GeSb2S2Te2 [I-4m2] / PET-OMat-S (machine-learned potential) / minimum optical phonon frequency ω_min at the Γ point (imaginary modes negative) -184.4 cm-1
InV3O6 [R3] / MACE-MPA-0 (machine-learned potential) (remark: doubtful) / minimum optical phonon frequency ω_min at the Γ point (imaginary modes negative) 39.37 cm-1
BaNaF3 [Pm-3m] / DFT (PBEsol) / minimum optical phonon frequency ω_min at the Γ point (imaginary modes negative) -69.73 cm-1 / mean electronic dielectric constant ε_∞ 2.509 / n_avg (long-wavelength limit, mean over directions) 1.584 / extraordinary minus ordinary refractive index 0.000
Gd3LaO6 [Pm] / MACE-MPA-0 (machine-learned potential) / minimum optical phonon frequency ω_min at the Γ point (imaginary modes negative) 73.10 cm-1
Ge9C [R3m] / PET-MAD-S 1.6 (machine-learned potential) / minimum optical phonon frequency ω_min at the Γ point (imaginary modes negative) 48.63 cm-1
CuAu-I ordered InGaAs2 [P-4m2] / PET-OMat-S (machine-learned potential) / minimum optical phonon frequency ω_min at the Γ point (imaginary modes negative) 53.63 cm-1
L12 Pd3Sc [Pm-3m] / DFT (PBE) / minimum optical phonon frequency ω_min at the Γ point (imaginary modes negative) 128.6 cm-1
Ag5Au4Sb3 [P3m1] / PET-OMat-S (machine-learned potential) / minimum optical phonon frequency ω_min at the Γ point (imaginary modes negative) 11.43 cm-1
rutile (TiO2) / DFT (PBEsol) (remark: doubtful) / minimum optical phonon frequency ω_min at the Γ point (imaginary modes negative) 83.10 cm-1
LaRu3Si2 [P6/mmm], at 12 GPa / DFT (r2SCAN) (remark: doubtful: it relaxed to a cell whose proportions differ from the given one's by over 8%) / minimum optical phonon frequency ω_min at the Γ point (imaginary modes negative) 61.69 cm-1
Sn2CuAg5 [Pmm2] / PW91 / minimum optical phonon frequency ω_min at the Γ point (imaginary modes negative) 49.62 cm-1
WSSe [R3m] / GFN1-xTB (tight binding) / minimum optical phonon frequency ω_min at the Γ point (imaginary modes negative) 214.2 cm-1
CsCl-type RuSi [Pm-3m], +1.2% shear strain between [001] and [110] / PET-OMat-S (machine-learned potential) / minimum optical phonon frequency ω_min at the Γ point (imaginary modes negative) 215.3 cm-1
TlBiSe2 [R-3m], +2% biaxial strain in the (0001) plane, other dimensions held / SevenNet-l3i5 (machine-learned potential) / minimum optical phonon frequency ω_min at the Γ point (imaginary modes negative) 34.11 cm-1
In2AlAs3 [I-4m2] / PET-OMAD-S (machine-learned potential) / minimum optical phonon frequency ω_min at the Γ point (imaginary modes negative) 49.77 cm-1
Os [P63/mmc], +1% biaxial strain in the (11-20) plane / DFT (PBEsol) / minimum optical phonon frequency ω_min at the Γ point (imaginary modes negative) 158.3 cm-1
AlTi [P-6m2], +1.6% biaxial strain parallel to (11-20), zero out-of-plane strain / DFT (PBE) / minimum optical phonon frequency ω_min at the Γ point (imaginary modes negative) 165.2 cm-1
PdCo3Fe4 [Im-3m] / EAM (force field) / minimum optical phonon frequency ω_min at the Γ point (imaginary modes negative) 80.10 cm-1
BaSbCl [Cc], under uniaxial strain of +0.5% in the [010] direction / SevenNet-0+D3(BJ) (machine-learned potential) (remark: doubtful: it relaxed to a cell whose proportions differ from the given one's by over 8%) / minimum optical phonon frequency ω_min at the Γ point (imaginary modes negative) 32.93 cm-1
HgCdSeTe [R3m], pressurized to 3 GPa / DFT (r2SCAN) / minimum optical phonon frequency ω_min at the Γ point (imaginary modes negative) 14.86 cm-1
AlIn2N3 [P-3m1], pressurized to 8 GPa / DFT (PBE) / minimum optical phonon frequency ω_min at the Γ point (imaginary modes negative) 117.6 cm-1
Sn2RbN3O12 [R-3] / MACE-MPA-0 (machine-learned potential) / minimum optical phonon frequency ω_min at the Γ point (imaginary modes negative) 60.40 cm-1
PtSnS4 [P-3m1] / PET-OMAD-S+D3(BJ) (machine-learned potential) (remark: doubtful: it relaxed to a cell whose proportions differ from the given one's by over 8%) / minimum optical phonon frequency ω_min at the Γ point (imaginary modes negative) 47.61 cm-1
Bi2O2Se [I4/mmm], under uniaxial strain of +4.5% in the [001] direction / MACE-MPA-0+D3(BJ) (machine-learned potential) / minimum optical phonon frequency ω_min at the Γ point (imaginary modes negative) 50.98 cm-1